DFT results

## Zr3AlN (No. 63), Hf_Zr center (14-fold site), x_Hf = 5.56%
HSE06 hybrid DFT results
density of states within about 0.4 eV of the Fermi level: 0.418 states/eV per atom

## MgHf3Pt2 (No. 26)
MACE-MPA-0 (machine-learned potential) results
volume: 20 Å³ per atom

## La4YIn5 (No. 123), (110) facet, 8.1 Å thick film
optB88-vdW results
remark: doubtful: the cell's symmetry or starting geometry may have kept it from a lower structure
density of states within about 0.2 eV of the Fermi level: 1.399 states/eV per atom

## Cd2Si2PAs3 (No. 5), Se_P center, site fraction 1/4
HSE06 hybrid DFT results
calculated widest gap near the Fermi level: 1.278 eV
calculated gap between filled and empty levels: 0.000 eV

## Ir16SiO31 (No. 146)
DFT (PBEsol) results
density of states within about 0.4 eV of the Fermi level: 0.587 states/eV per atom

## InAl4P2As3 (No. 8), Vac_As× center (site 3 of 3), 30-atom supercell
DFT (PBEsol) results
remark: doubtful
net spin moment of the cell: 0.320 μB
largest spin moment on one atom: 0.030 μB

## MgRhSb (No. 216), In_Mg center, site fraction 1/8
DFT (PBEsol) results
substitution energy: 0.4 eV

## Sc4FeRh3 (No. 139), (100) facet, 11.2 Å thick film
r2SCAN meta-GGA results
remark: doubtful: the cell isn't fully relaxed
density of states within about 0.2 eV of the Fermi level: 0.676 states/eV per atom
spin polarisation near the Fermi level: -14.97 %
largest spin moment on one atom: 2.911 μB

## CoNi2Sn4 (R-3m)
DFT-LDA results
density of states within about 0.4 eV of the Fermi level: 0.591 states/eV per atom

## chalcopyrite silver aluminium selenide, Zr_Al center, site fraction 1/10
DFT (PBEsol) results
substitution energy: 0.4 eV

## nickel metavanadate (No. 15), (001) facet, 5.3 Å thick film
DFT (PBEsol) results
surface energy: 0.6 J/m²

## lithium fluorosulfonate (No. 12), ultrathin sheet, thickness of 2 layers
r²SCAN+rVV10 results
cleavage energy: 0.3 J/m²